DFT results

DFT-PBEsol gives Sc₄Y₅Mg(1 0 1) [P4/mmm, No. 123] (film 10.2 angstroms in thickness) an E_surf of 1.15 J/m2. HSE12s predicts that the (010) surface of Rb2ZnAsH [P21/m] (8.4 Å film) (remark: doubtful: it includes the strain energy of another functional's geometry) has an E_surf of 0.42 J/m2. DFT-PBEsol predicts that the (100) surface of β-ZrSi [Cmcm] (7.5 Å film) has an E_surf of 2.53 J/m2. PET-OMat-S+D3(BJ) (machine-learned potential) predicts that Bi₂Sb₂Te₃(112̄0) [R3̄m, No. 166] (film 6.6 angstroms in thickness) has an E_surf of 0.56 J/m2.